[MS2] HfMoTi₂O₈ (Cmm2) (remark: doubtful: it includes the strain energy of another functional's geometry): E_f = -2.99 eV atom⁻¹
[r²SCAN+D3(BJ)] Sn₃S₂Se₄ (P3m1): lattice parameter a = 3.771 Å, lattice parameter c = 18.39 Å, theoretical density = 5.398 g/cc, avg. NN distance rNN = 2.656 Å
[DFT (PBE)] NbMo₂ReS₈, two-dimensional (2D) nanosheet, both in-plane lattice constants changed by +2%: E_vac − E_VBM = 5.42 eV
[SevenNet-0 (machine-learned potential)] Bi2RuTiO6 (P4/mmm) (remark: without LO-TO splitting): top zone-centre optical mode = 674 cm-1